{"compound": "In2SeTe", "space_group": "R3m, No. 160", "method": "DFT (LDA)", "remark": "without LO-TO splitting", "top zone-centre optical mode [cm^-1]": 214}
{"compound": "C5GeSi4", "space_group": "P3m1, No. 156", "method": "DFT-PBE", "remark": "without LO-TO splitting", "top zone-centre optical mode [cm^-1]": 898}